{"compound": "WMoC", "space_group": "P21/c", "method": "DFT-r2SCAN", "nearest-neighbour W–C distance [angstrom]": 2.09, "nearest-neighbour Mo–C distance [angstrom]": 2.11}
{"compound": "TiMnLu2O6", "space_group": "P21/c", "method": "r2SCAN+U", "nearest-neighbour Ti–O distance [angstrom]": 1.94, "nearest-neighbour Mn–O distance [angstrom]": 2.12, "nearest-neighbour Lu–O distance [angstrom]": 2.17}
{"compound": "CsKBe2Cl6", "space_group": "C2/c", "method": "r2SCAN+rVV10", "nearest-neighbour Be–Cl distance [angstrom]": 1.91, "nearest-neighbour K–Cl distance [angstrom]": 3.13, "nearest-neighbour Cs–Cl distance [angstrom]": 3.57}
{"compound": "Al3AgLa3", "space_group": "C2/m", "method": "DFT-r2SCAN", "shortest Al–Al distance [angstrom]": 2.61, "nearest-neighbour Ag–Al distance [angstrom]": 2.69, "nearest-neighbour La–Al distance [angstrom]": 3.19}